Within rSCAN, a sheet of C (-0.5% uniaxial strain in its plane, at right angles to a shortest lattice vector) (remark: doubtful: the k-mesh, or the interpolation on it, may be too coarse) is found to have a strain energy of 0.453 meV per atom and a uniaxial stress (tension positive) of -1.349 N/m.
6H-SiC (P63mc) (+3.6% shear strain between [11-20] and [0001]) was studied in EDIP (force field), where its strain energy equals 5.922 meV per atom and its shearing stress equals 5.033 GPa.
Ni2PtCo2 (R3m) (+2.4% isotropic strain within the (11-20) plane) was studied in EAM (force field), where its strain energy equals 11.81 meV per atom and its average in-plane stress (tensile positive) equals 6.583 GPa.
Within SevenNet-0 (machine-learned potential), Y2Sc3InN6 (Cm) (-3.6% biaxial strain in the (001) plane, other dimensions held) is found to have a strain energy of 46.87 meV per atom and an average in-plane stress (tensile positive) of -17.48 GPa.
Within DFT-LDA, Al3GaZn2O8 (Cm) (-1.5% isotropic strain within the (010) plane) is found to have a strain energy of 4.437 meV per atom and an average in-plane stress (tensile positive) of -4.568 GPa.
Within DFT (PBEsol), SnZrBa2O6 (P4/mmm) (+1.2% isotropic strain within the (110) plane) is found to have a strain energy of 3.850 meV per atom and an average in-plane stress (tensile positive) of 3.776 GPa.
Within SevenNet-0 (machine-learned potential), SnCe2SiO8 (I-4m2) (-2% isotropic strain within the (110) plane) is found to have a strain energy of 6.332 meV per atom and an average in-plane stress (tensile positive) of -3.563 GPa.
NbTi4N5 (C2/m) (+2% isotropic strain within the (010) plane) was studied in GFN1-xTB (tight binding), where its strain energy equals 9.803 meV per atom and its average in-plane stress (tensile positive) equals 8.201 GPa.
C54 TiSi2 (Fddd) (+1.2% uniaxial strain along [100]) was studied in PET-OMAD-S (machine-learned potential), where its strain energy equals 1.752 meV per atom and its applied uniaxial stress (σ > 0 for tension) equals 3.352 GPa.
GaInN2 (P-4m2) (-3% isotropic strain within the (001) plane) was studied in r2SCAN meta-GGA, where its strain energy equals 16.21 meV per atom and its average in-plane stress (tensile positive) equals -6.782 GPa.
Al4P2AsSb (Cm) (ε_[010] = -3%, uniaxial) was studied in PET-OMAD-S (machine-learned potential), where its strain energy equals 5.653 meV per atom and its applied uniaxial stress (σ > 0 for tension) equals -2.596 GPa.
Within MACE-MPA-0 (machine-learned potential), AlGa2Sb3 (I-4m2) (-2% isotropic strain within the (001) plane) is found to have a strain energy of 5.179 meV per atom and an average in-plane stress (tensile positive) of -1.407 GPa.
ScGaAl2N4 (P4mm) (-2% uniaxial strain along [100]) was studied in DFT (PBEsol), where its strain energy equals 5.317 meV per atom and its applied uniaxial stress (σ > 0 for tension) equals -9.132 GPa.
Within MACE-MPA-0 (machine-learned potential), Zn2MgO3 (Cmc21) (shear strain of +4.5% between the [010] and [100] directions) is found to have a strain energy of 3.173 meV per atom and a shearing stress of 1.828 GPa.
HfVO4 (P-421m) (+1% biaxial strain in the (001) plane) was studied in MACE-MPA-0 (machine-learned potential), where its strain energy equals 2.319 meV per atom and its average in-plane stress (tensile positive) equals 1.315 GPa.
Within MACE-MPA-0 (machine-learned potential), wurtzite GaAs (shear strain of +2.25% between the [11-20] and [1-100] directions) is found to have a strain energy of 1.134 meV per atom and a shearing stress of 0.682 GPa.
Within PET-OMAD-S (machine-learned potential), HfSi3O8 (C2) (ε_[001] = -1.6%, uniaxial) is found to have a strain energy of 0.484 meV per atom and an applied uniaxial stress (σ > 0 for tension) of -0.493 GPa.
SnBaO2 (P4mm) (-1.5% isotropic strain within the (001) plane) was studied in PBE+D3, where its strain energy equals 1.889 meV per atom and its average in-plane stress (tensile positive) equals -1.071 GPa.
Within DFT (PBE), Zn2HgCd2S5 (Cm) (ε_[010] = -0.5%, uniaxial) is found to have a strain energy of 0.134 meV per atom and an applied uniaxial stress (σ > 0 for tension) of -0.301 GPa.
MoW2Zr (P2/m) (shear strain of +3% between the [001] and [010] directions) was studied in PET-OMat-S (machine-learned potential), where its strain energy equals 3.155 meV per atom and its shearing stress equals 1.994 GPa.
Within PET-MAD-S 1.6 (machine-learned potential), Zr2NbO6 (Immm) (-2.4% isotropic strain within the (001) plane) is found to have a strain energy of 19.41 meV per atom and an average in-plane stress (tensile positive) of -12.46 GPa.
InSb (under biaxial strain of +3% in the (001) plane, other dimensions fixed) was studied in revTPSS, where its strain energy equals 14.27 meV per atom and its average in-plane stress (tensile positive) equals 2.385 GPa.
Within DFT-LDA, Ga2PbO4 (Cc) (+1.5% isotropic strain within the (001) plane) is found to have a strain energy of 2.965 meV per atom and an average in-plane stress (tensile positive) of 2.127 GPa.
Within SevenNet-l3i5 (machine-learned potential), NbZrPb2O6 (P4/mmm) (under uniaxial strain of +3% in the [110] direction, other dimensions fixed) is found to have a strain energy of 8.960 meV per atom and an applied uniaxial stress (σ > 0 for tension) of 6.478 GPa.
Within PET-MAD-S 1.6 (machine-learned potential), Al2Cu (P-3m1) (+0.5% uniaxial strain along [1-100]) is found to have a strain energy of 0.134 meV per atom and an applied uniaxial stress (σ > 0 for tension) of 0.595 GPa.
Within rev-vdW-DF2, Al2B4N5P (Cm) (under biaxial strain of +1.6% in the (001) plane, other dimensions fixed) is found to have a strain energy of 8.614 meV per atom and an average in-plane stress (tensile positive) of 7.305 GPa.
Within r2SCAN meta-GGA, VTaO5 (P21/m) (ε_[100] = -1%, uniaxial) is found to have a strain energy of 0.961 meV per atom.
Ga2In2Sb3P (R3m) (under uniaxial strain of +4.5% in the [11-20] direction, other dimensions fixed) was studied in DFT (PBE) (remark: doubtful), where its strain energy equals 12.56 meV per atom.
Within AM05, CaB6 (Pm-3m) (-2.25% uniaxial strain along [001], other dimensions held) is found to have a strain energy of 8.615 meV per atom and an applied uniaxial stress (σ > 0 for tension) of -10.60 GPa.
Within MACE-MPA-0 (machine-learned potential), SnSi4 (Cm) (under biaxial strain of +2.4% in the (001) plane, other dimensions fixed) is found to have a strain energy of 13.94 meV per atom and an average in-plane stress (tensile positive) of 3.843 GPa.
PtZrSe4 (P2/c) (under biaxial strain of +1% in the (100) plane, other dimensions fixed) was studied in PET-MAD-S 1.6+D3(BJ) (machine-learned potential), where its strain energy equals 1.616 meV per atom and its average in-plane stress (tensile positive) equals 1.040 GPa.
Cd3S2Se (P3m1) (-3% isotropic strain within the (0001) plane) was studied in DFT (PBE), where its strain energy equals 14.81 meV per atom and its average in-plane stress (tensile positive) equals -2.766 GPa.